DFT results

compound, system, functional, remark, result
planar-constrained hexagonal h-GaN with 8.33% of the cations replaced by Sr and 8.33% by Ti, "zero stress, one Ga40Sr4Ti4N48 special quasirandom structure (SQS)", r2SCAN+rVV10, -, effective coordination number around Ga 3.7; average length of bonds to Ga 1.966 Å; effective coordination number around Sr 4.7; average length of bonds to Sr 2.355 Å; effective coordination number around Ti 4.5; average length of bonds to Ti 1.999 Å
reaction MoH2Cp2* → MoH2(cyclo[CCHCHCHCH])(Cp)* + H* on Mo(321), -, harmonic transition-state theory on RPBE//rev-vdW-DF2, it probably has a faster way to split, "base-10 logarithm of the forward reaction rate constant in s⁻¹ at 200 °C 5.0; base-10 logarithm of the forward reaction rate constant in s⁻¹ at 300 °C 6.2; base-10 logarithm of the forward reaction rate constant in s⁻¹ at 400 °C 7.0; log10 of the reverse rate coefficient in s⁻¹ per surface site at 300 °C, for unit coverages of the reacting species -2.3; log10 of the reactive uptake coefficient per gas-surface collision at T = 300 °C 0.0"
aqueous-phase Sn–N bond scission by F⁻ in the model cluster Sn(OH)3-NHSn(OH)3 for the oxidised surface of tin nitride, "1 M etchant, 3 more waters treated explicitly, bond from the metal to the incoming group forms first", PBE0-D3(BJ)/SMD//B3LYP-D4, "this method missed its lab check; includes the metal's uptake of water; the metal may hold too few waters; forms with a further bridge, which can be much lower, were left out", "Gibbs free energy of association of the separated reactants into the reactant complex at 25 °C -75.3 kJ mol⁻¹; Gibbs free energy change at 25 °C from the separated reactants to transition state 1 (Sn-F bond-forming step) -51.7 kJ mol⁻¹; relative Gibbs energy ΔG of the intermediate (bond uncleaved, incoming non-water group bound to the metal, 25 °C, separated reactants as zero) -106.9 kJ mol⁻¹; ΔG(isolated reactants → transition state 2) for cleavage of the Sn–N bond at 25 °C -40.6 kJ mol⁻¹; Gibbs free energy of the product complex relative to the separated reactants at 25 °C -102.5 kJ mol⁻¹"
"HF on F-terminated wurtzite ZnO(10-10), 11.9 F per nm²", "intact molecule, surface coverage 0.75 nm^-2", r2SCAN+rVV10, "the surface is metastable, as it has a lower form; at best metastable, as a reacted form is lower in r2SCAN+rVV10", "r_min(H···F), hydrogen bond F–H···F with adsorbate as H donor 1.53 Å; largest-magnitude change in F-H bond length on adsorption (signed) 0.045 Å"
"first transition state (TS1) in the aqueous reaction of F⁻ with Si(OH)3-OSi(OH)3 (SiO2 model cluster, Si-O scission)", "4 further explicit waters, etchant at 1 mol/L, associative path; at this point: Si-F forms", B3LYP-D4/C-PCM, -, internuclear distance of the scissile Si–O bond to the leaving group 1.631 Å; imaginary frequency magnitude 168 1/cm; internuclear distance of the nascent Si–F bond 2.156 Å; bond angle between the attacking and departing groups 84 °
bare W(110), "reaction RuCpEt(CO)2 → Ru(C5H5)Et(CO)* + CO* (RuCpEt(CO)2 = dicarbonyl(cyclopentadienyl)(ethyl)ruthenium), 1.13 nm² cell, gas at 10 Pa", transition-state theory on r2SCAN+rVV10, this method missed its lab check on sticking probabilities; a higher saddle may lie on the way; an unconfirmed saddle; with estimated vibrations, "common logarithm of the net per-site reaction rate in s⁻¹ at 150 °C, competition from other reactions ignored 4.2; common logarithm of the net per-site reaction rate in s⁻¹ at 250 °C, competition from other reactions ignored 4.2; common logarithm of the net per-site reaction rate in s⁻¹ at 350 °C, competition from other reactions ignored 4.1; common logarithm of the net per-site reaction rate in s⁻¹ at 450 °C, competition from other reactions ignored 3.9"
amorphous InGaZnO4 surface at a coverage of 6.9 OH per nm², "O atom (in C6H17N2OZr; bonded to H and Zr, and to Zn of the surface; accepting an H bond from O, donating an H bond to O) of the adsorbed product of the step O-Zr(NEtMe)3* + H2O → O-Zr(NEtMe)2(OH)* + HNEtMe (earlier: Zr(NEtMe)4 binds at O-H and loses NEtMe as HNEtMe), surface coverage 0.86 nm⁻²", HSE06 ΔSCF on r2SCAN+rVV10 geometries, "its lab check passed, but had no case like this; one small patch, and a learned potential made the glass; the surface is metastable, as it has a lower form; the product may have lower forms", "EB(O 1s) (adsorbate-free surface E_vac = 0, calibrated to one experimental line) 535.85 eV; XPS chemical shift of O 1s from the substrate component 1.31 eV"
TiO2 (rutile), "(101) film strained 50% of the way to the lattice of RhO2, space group P21/c, the ideal rutile cell's axes", DFT (PBEsol), not checked against measurements, lattice parameter along the a axis 4.600 Å; b lattice parameter 4.530 Å; c 2.945 Å; Vf.u. 30.69 Å3; largest cell-angle deviation Δθ_max from 90° 0.5 °